Q: What does mBEEF give for Ti$_4$Pd$_3$Pt (Fmm2, no. 42) (remark: doubtful: it includes the strain energy of another functional's geometry)?
A: The energy of mixing ΔE$_{mix}$ (reference states: TiPt and TiPd, both in space group Pmma) is -8.026 meV/atom.